tetragonal rutile tin dioxide, Os dopant on a Sn site (Os_Sn), charge +1, spin 3/2, about D2h symmetry, nucleus: Os with 6 O at 1.96 to 1.98 Å, part of the defect and with the most spin
functional: DD-PBE0 on HSE06 geometries
remark: transition-metal guests' couplings missed their lab check; the orbital term is left out, and may be large; the isotropic part lacks core polarization
dipolar hyperfine coupling constant T of ¹⁸⁹Os (A_∥ = A_iso + 2T): 2.40 MHz